Computed values

| crystal | symmetry | case | theory | remark | result |
|---|---|---|---|---|---|
| gas-phase dissociation AlH2(iPr) → AlH2 + iPr | - | - | B2GP-PLYP-D3(BJ)//ωB97X-D3(BJ) | not checked against measurements | ΔE_diss(0 K) 2.96 eV |
| hexafluorobutadiene adsorbed on bare RuAl(110) | - | 1.00 intact molecules per nm² | rev-vdW-DF2 | the same calculation in r2SCAN+rVV10 missed its lab check; at best metastable, as a reacted form is lower in r2SCAN+rVV10 | adsorption energy E_ads (negative = exothermic) -2.45 eV |
| aqueous protolytic equilibrium [RuF(H2O)5]²⁺ ⇄ [RuF(OH)(H2O)4]⁺ + H⁺ | - | - | PBE0-D3(BJ)/SMD//B3LYP-D4 with 12 explicit outer waters | the same calculation in ωB97M-V/SMD missed its lab check; the method's mean absolute error on like measurements is 2.2 log units | acid dissociation constant (pKa) at 25 °C 2.2 |
| single Co atom on freestanding graphene with a double vacancy | - | - | HSE06+rVV10 on r2SCAN+rVV10 geometries | the same calculation in r2SCAN+rVV10 missed its lab check | adsorption energy at the most stable site, relative to the isolated atom (positive = bound) 5.44 eV; transition-state energy for penetration relative to the free atom -5.24 eV; most favourable site energy, adatom on the perfect sheet taken as zero -5.17 eV; energy relative to an adatom on the pristine sheet at the transition state for passing through -4.97 eV |
| amorphous Si3N4 with 4.3 NH2 and 4.3 NH per nm² | - | reaction WF6 → WF5* + F* at a full inhibitor layer of acetylacetone (enol) (bound by Hacac + NH2* → C5H7O2* + NH3; 3.4 per nm²), 1.16 nm² cell, gas at 10 Pa | transition-state theory on HSE06-D3(BJ)//r2SCAN+rVV10 | not checked against measurements; from a constrained structure, not a true saddle; its edge-sharing tetrahedra may be unusually reactive; one patch of a glass that a learned potential made; the product can fall back, so it assumes a further step that takes 1 s; the slab has a lower form; with estimated vibrations | log₁₀ of the net reaction rate per surface site (s⁻¹) at 250 °C, side reactions ignored -15.7; log₁₀ of the net reaction rate per surface site (s⁻¹) at 400 °C, side reactions ignored -14.9; log₁₀ of the net reaction rate per surface site (s⁻¹) at 550 °C, side reactions ignored -14.4 |
| Ga-Zn-O in the amorphous phase (Ga:Zn at. ratio 5:1) | - | O atom (neighbours Ga at 1.82 Å (which has 4 O), Ga at 1.97 Å (6 O), Ga at 2.01 Å (4 O); 2.64 Å from the defect) at an O vacancy (charge +1; the missing O was bonded to 3 Ga; nearest metals Ga at 1.9 Å, Ga at 2.1 Å, Ga at 2.2 Å, Zn at 2.9 Å and Ga at 3.0 Å) | LAK on r2SCAN geometries | not checked against measurements; a learned potential made the glass; it may ionize in a larger cell; this form is never the stable one in HSE06 | isotropic component of the ¹⁷O hyperfine tensor -91.0 MHz; smallest-magnitude principal component of the oxygen-17 hyperfine interaction -82.0 MHz; principal ¹⁷O hyperfine coupling constant of intermediate magnitude -83.0 MHz; oxygen-17 principal hyperfine parameter A of largest magnitude -109 MHz |
| orthorhombic dinickel silicide | No. 62 | v_Ni | RPBE + transition-state theory with r2SCAN vibrations | the same calculation in r2SCAN missed its lab check on diffusion in compounds | log10 of the defect diffusion coefficient along the c axis in cm²/s at 300 °C -10.4 |
| In_6 on Ru(0001)-(2×2)-O (0.25 ML, hcp sites) | - | lowest-energy 3D or upright configuration | r2SCAN+rVV10 | the slab's magnetism may be an artefact | shortest In-In internuclear distance in the cluster 3.02 angstrom; nearest-neighbor distance to a surface Ru atom 2.69 angstrom; cluster net charge from Bader analysis 1.86 e; cluster-projected net spin moment, Hirshfeld scheme 0.0 μ_B; binding energy of the cluster to the surface, relative to the free cluster in the same frozen geometry (positive if bound) 10.98 eV |
| monoclinic ZrO2 | P21/c | Ba on Zr's site, with the pure elements as reservoirs | HSE06 | a hybrid suits this metal reservoir poorly; not checked against measurements | defect formation energy at mid-gap 6.67 eV; favoured charge state with the Fermi energy at the middle of the band gap -2 e; E_form at the VBM (q = +2) 7.45 eV; E_form at the VBM (q = +1) 8.03 eV; E_form at the VBM (q = 0) 9.07 eV; E_form at the VBM (q = -1) 10.46 eV |
| ZrSi2/O/ZrSi2 stack ((001)-oriented C49 leads, 2.4 O atoms/nm²) | - | bottom-to-top order, close-packed directions parallel | PBEsol + Landauer transport | the same calculation in r2SCAN missed its lab check on sharp joins of pure metals; an idealized interface; may not be converged | area-normalized resistance 1.07 fΩ m²; 1 − T̄ (T̄ = mean electron transmission probability) 28.9 %; areal Landauer conductance 0.2709 ×10¹⁵ S/m² |
| bare amorphous HfO2 | - | reaction [C2H6N]* + MoO2Cl2 → Cl* + [C2H6N]MoO2Cl at a full inhibitor layer of (dimethylamino)trimethylsilane (bound by SiMe3(NMe2) → SiC3H9* + C2H6N*; 0.8 per nm²), 1.19 nm² cell, gas at 10 Pa | transition-state theory on rev-vdW-DF2//r2SCAN+rVV10 | not checked against measurements; from a constrained structure, not a true saddle; one patch of a glass that a learned potential made; with estimated vibrations | Arrhenius activation energy at 400 °C, relative to the adsorbed state 1.27 eV; log10 of the first-order rate constant for reaction of the adsorbed species, in s⁻¹, at 400 °C 3.7; log10 of the reaction probability per surface collision at 400 °C -5.0 |
| transition state for the gas-phase protolysis reaction MoOF4 + HCl → MoOClF3 + HF | - | along the singlet reaction coordinate | ωB97X-D3(BJ) | - | bond-forming H···F distance 1.13 angstrom; forming-bond H-F Mayer BO 0.48 |
| gaseous SiCl(NHMe) | - | name: chloro(methylamido)silicon | r2SCAN-D4//ωB97X-D3(BJ) | not checked against measurements | vertical ionization energy 9.04 eV; adiabatic ionization potential 8.49 eV; adiabatic electron affinity E_ea 0.32 eV; first VDE of the corresponding monoanion 1.29 eV |
| electron-induced dipolar dissociation of gaseous MoH2F4 into F⁻ and rearranged MoH2F3⁺ | - | - | ωB97M-V//ωB97X-D3(BJ) | not checked against measurements | thermochemical onset at 0 K 9.00 eV |
| monoclinic TaNi3 | - | r2SCAN-relaxed structure, a < b < c | r2SCAN + Boltzmann transport with a constant mean free path | this method missed its lab check; the mean Hall coefficient's sign depends on the scattering that is assumed; the bands' parts of the mean Hall coefficient nearly cancel, so unequal scattering could change even its sign; so anisotropic that a polycrystal's value can lie far from the mean | directional mean of the ordinary Hall coefficient for ω_cτ ≪ 1 at 295 K (R_H < 0 for electrons) -0.447 ×10⁻¹⁰ m³/C |
| cubic boron arsenide | No. 216 | Sb_B | HSE06 | - | Sb–As nearest-neighbour bond length for charge +2 2.41 angstrom; distance of the Sb atom from the lattice site, charge +2 0.06 angstrom; Sb–As nearest-neighbour bond length for charge +1 2.45 angstrom; distance of the Sb atom from the lattice site, charge +1 0.00 angstrom; Sb–As nearest-neighbour bond length for charge 0 2.46 angstrom; distance of the Sb atom from the lattice site, charge 0 0.38 angstrom |
| tetragonal TiAlN2 | No. 141 | H_i, most stable site, H next to 2 Ti and 4 N and 2 Al | r2SCAN | - | H LVM energy (lowest of 3 modes, fixed host) 148 meV; H LVM energy (middle of 3 modes, fixed host) 181 meV; ħω_max of the three H modes (fixed host) 230 meV |
| clean c-TaN(100) with a distorted structure | - | Si atom (bonded to 3 C and Cl) of intact adsorbed SiMe3Cl, adsorbed at a surface density of 0.65 × 10¹⁴ per cm² | r2SCAN on r2SCAN+rVV10 geometries | the thin slab distorts; the surface is metastable, as it has a lower form; at best metastable, as a reacted form is lower; the hole is probably overscreened in this small cell | q_Bader(Si) with the core hole (hole charge included) 1.70 e; increase in the adsorbate's Bader electron population with the core hole (an overestimate of the charge transfer) 0.76 |
| nitrogen substituting for oxygen in amorphous indium gallium zinc oxide (In:Ga:Zn = 5:1:6) | - | site: O, original first shell: 3 Zn at 1.94/1.97/2.03 Å + 1 In at 2.10 Å | DD-PBE0 | a learned potential made the glass; not checked against measurements, and a related check on crystals missed; a single hole may be bound too weakly; one site in one model | donor ionization energy (+/0) 0.71 eV; acceptor level (0/−) below E_c 0.75 eV; donor level (+/0) above E_v 2.14 eV; acceptor ionization energy (0/−) 2.11 eV |
| Ga-Zn-O in the amorphous phase (Ga:Zn at. ratio 2:1) | - | O vacancy holding one H (charge 0; as H on metal; the missing O was bonded to 2 Ga and 1 Zn; nearest metals Ga at 1.8 Å, Ga at 2.1 Å, Zn at 2.4 Å, Ga at 3.6 Å and Ga at 3.6 Å) | LAK on r2SCAN geometries | not checked against measurements; a learned potential made the glass; it may ionize in a larger cell; this form is never the stable one in HSE06 | standard deviation of the full EPR spectrum due to In, Ga and H hyperfine splittings 156.1 mT; rms width of the whole ESR spectrum from In, Ga and H hyperfine coupling with the dominant nucleus omitted 12.0 mT; PR_spin (fraction of cell, ≈170 atoms) 0.024 |
| the aqueous conversion of [Bi(NH3)5(H2O)3]³⁺ (square antiprismatic, singlet) to [Bi(NH3)5(H2O)]³⁺ (pentagonal pyramidal, singlet) | - | balanced by liquid water | ωB97M-V/SMD//B3LYP-D4 with 12 explicit outer waters and a learned potential's vibrations | not checked against measurements; unsure by about 10 kJ/mol | ΔG° at 25 °C 23.0 kJ/mol |
| silicon-I | - | Au_Si–O_i, charge 0, spin 1/2, about Cs symmetry, nucleus: Si with 3 Si at 2.33 to 2.40 Å and 1 Au at 2.37 Å, 4.11 Å from the atom with the most spin | DD-PBE0 on HSE06 geometries | - | Voronoi atomic spin population ρ 0.016 electrons |
| bond scission of adsorbed CoH(PF3)4 that gives CoH(PF3)3* and PF3* on the Si-terminated (111) surface of CoSi2 | - | - | rev-vdW-DF2 | this method missed its lab check | reaction barrier measured from the adsorbed reactant 1.64 eV; energy of the activated complex relative to the reactant in the gas phase 1.09 eV |
| GaAl7N8 | Cm | Cr on Ga's site, an ordered alloy, in the growth that favours it most, with chemical potentials relative to the elements of -0.46 eV for Cr and -0.01 eV for Ga | r2SCAN with HSE06 band edges | an unsure finite-size correction; not checked against measurements | E_form at the VBM (q = +3) -1.72 eV |
| tetragonal (P42/nmc) HfO2 with Si on 6.25% of the cation sites | - | clamped to the polar phase's (111) plane at 0% biaxial strain, in its own lowest orientation, one quasi-random Hf30Si2O64 cell | PBEsol | not checked against measurements; the tetragonal cell is distorted, and is tetragonal only on average | calculated band-gap energy (counting any defect levels) 4.5 eV |
| alpha-aluminum oxide | No. 167 | C_Al–O_i, in the q = -3 charge state | r2SCAN | - | Bader charge of one O atom 1.1 Å from the defect center -1.38 e; Bader charge of one O atom 1.5 Å from the defect center -1.43 e; Bader charge of one O atom 2.2 Å from the defect center -1.63 e; Bader charge of one Al atom 2.3 Å from the defect center 2.47 e; Bader charge of one Al atom 2.4 Å from the defect center 2.51 e; average net Bader charge of 2 oxygen atoms at a distance of 2.5 Å from the defect centre -1.63 e |
| amorphous InGaZnO4 (cooled at 3 K/ps) | - | In atom (bonded to 5 O; to 6 O without the defect; 2.41 Å from the defect) at an O vacancy holding one H (charge +1; as H on metal; the missing O was bonded to 2 In and 1 Ga; nearest metals Ga at 1.9 Å, In at 2.0 Å, In at 2.4 Å, Ga at 3.3 Å and Zn at 3.4 Å) | HSE06 on r2SCAN geometries | such values missed their lab check, which had only other elements; a learned potential made the glass | C_Q (e²qQ/h) of ¹¹⁵In -365 MHz |
| gaseous Au(CO) | - | name: carbonylgold | ωB97M-V//ωB97X-D3(BJ) | not checked against measurements; unsure, as CCSD(T) disagrees | first VDE of the corresponding monoanion 1.89 eV |
| fcc Cu(111) / Ir2Si-terminated MnP-type IrSi(101) junction | - | bottom-to-top order, 10:2 surface-cell match, maximum strain 2.2%, 7° twist between close-packed rows of successive crystals | PBEsol + Landauer transport | the same calculation in r2SCAN missed its lab check on sharp joins of pure metals; an idealized interface | area-normalized resistance 3.40 fΩ m²; average reflection probability R for electrons incident from the lower Cu side 83.3 %; R̄ (incident from the upper IrSi) 43.6 %; areal Landauer conductance 0.1866 ×10¹⁵ S/m² |
| one Pd atom on free-standing graphene with a six-atom hole (one ring) whose 6 rim atoms are replaced by N | - | - | rev-vdW-DF2 on r2SCAN+rVV10 geometries | the same calculation in r2SCAN+rVV10 missed its lab check | adsorption energy at the most stable site, relative to the isolated atom (positive = bound) 3.33 eV; most favourable site energy, adatom on the perfect sheet taken as zero -2.03 eV |
| vanadium on W's site beside O on Se's site in free-standing monolayer 2H-WSe2 | - | - | dielectric-dependent range-separated hybrid r2SCAN | depends on the cell's size; a charge is only barely stable; such values missed their lab check | donor level (+/0) above E_v 0.09 eV; donor ionization energy (+/0) 2.48 eV; vacuum-aligned ε(+1/0) -5.67 eV |
| Ru/a-Al2O3/Ru junction with (0001)-oriented electrodes | - | Al atom (bonded to 5 O at 1.80 to 1.91 Å; 3.9 Å into the amorphous Al2O3 from the electrode's outer plane) in a stack | PBEsol ΔSCF on r2SCAN geometries | atoms' shifts narrowly missed their lab check; one small model of the interface; the stack has a lower, rebuilt form; the shift's zero is unsure by a few tenths of an eV; the frozen core made Al's shifts 12% off in test molecules | Al 2p core-level shift with respect to the mean binding energy in a-Al2O3 3–5.5 Å from the metal -0.31 eV; Al 2p ΔBE (initial state only, vs. the a-Al2O3 average taken 3–5.5 Å from the metal) -0.24 eV; ΔBE(Al 2p) from final-state screening (vs. a-Al2O3 average at 3–5.5 Å from the metal) -0.07 eV |